an isolated W adatom on Cu(111) was studied in r2SCAN+rVV10 (remark: this method missed its lab check on barriers), where its adatom migration barrier for hopping in the most favorable direction equals 0.017 eV.
polar orthorhombic (Pca21) HfO₂ with Gd on 6.25% of the cation sites and F on 3.12% of the anion sites (fully relaxed, one Hf₃₀Gd₂O₆₂F₂ special quasirandom structure (SQS), single-domain, x_1 along the long axis and x_3 along P, with P referenced to fluorite) was studied in PBEsol (remark: not checked against measurements), where its C11 equals 368 GPa, its C22 equals 385 GPa, its C33 equals 380 GPa, its C23 equals 131 GPa, its C13 equals 116 GPa and its C12 equals 148 GPa.
Within a mean-field microkinetic model on optB88-vdW//rev-vdW-DF2 (worse than guessing on published processes), thermal ALD of RhAl on Al/Rh-terminated RhAl(110) from [RhCl(CO)2]2, then Al(CH3)3 (doses: 10 Pa for 2 s then 100 Pa for 10 s, with 5 s purges) (remark: this model missed its lab check; growth from the precursor alone may be false; the model has no sink for the precursor's carbon, so any that stays limits growth; saturation is unsure, as dense layers rebuild the surface; no growth of RhAl, with solid C favoured; that may be false, as this functional puts deposition too far uphill; not yet steady) is found to have a net Al deposition per ALD cycle at 100 °C of 0.00 atoms/nm², a net Rh deposition per ALD cycle at 100 °C of 0.0062 atoms/nm², a net Al deposition per ALD cycle at 200 °C of 0.15 atoms/nm² and a net Rh deposition per ALD cycle at 200 °C of 0.13 atoms/nm².
the reaction Ti(N(CH3)2)2(NH3)Cl* → Ti(N(CH3)2)2(HCl)(NH2)* on N/Ti-terminated TiN(100) was studied in harmonic transition-state theory on optB88-vdW//rev-vdW-DF2 (remark: the same calculation in rev-vdW-DF2 missed its lab check on barriers), where its log₁₀ of the forward rate constant kf (s⁻¹) at 200 °C equals -2.8, its log₁₀ of the forward rate constant kf (s⁻¹) at 300 °C equals 0.1 and its log₁₀ of the forward rate constant kf (s⁻¹) at 400 °C equals 2.2.